Calculated properties

Crystal, System, Theory, Remark, Principal ¹³⁹La hyperfine value (smallest in size) [MHz], Principal ¹³⁹La hyperfine value (middle in size) [MHz], Principal ¹³⁹La hyperfine value (largest in size) [MHz]
hexagonal La2O3, "Y substituting for La neighboring Al substituting for La (Y_La–Al_La), charge +1, spin 1/2, about C1 symmetry, nucleus: La with 7 O at 2.35 to 2.69 Å, 2.6 Å from the atom with the most spin", hybrid DFT (HSE06), "a lower, rearranged state exists; the isotropic part lacks core polarization", -17.5, -31.9, -33.0